## beta-TaNO (space group P21/c), P substituting for O, 1 in 8
BLYP results
calculated HOMO-LUMO energy gap ΔEHL: 0.301 eV

## Si2CGe (space group Cm), under +2% of biaxial strain in the (10-10) plane (on the ordered crystal's own axes)
DFT-LDA results
density of states within about 0.4 eV of the Fermi energy: 0.231 states/eV per atom

## rock-salt HfN (space group Fm-3m), (001) surface, 6.8 Å film
PBE+rVV10L results
WF: 2.59 eV
observed: HfN (Fm-3m): work function = 3.7 eV

## Ba2CaReS6 (space group I4/m)
GGA-PBEsol results
E_form: -1.27 eV per atom